HSE06@PBE gives Ge3 O8 Si1 (Immm) (under biaxial strain of +1.5% in the (001) plane) a calculated band gap of 3.75 eV.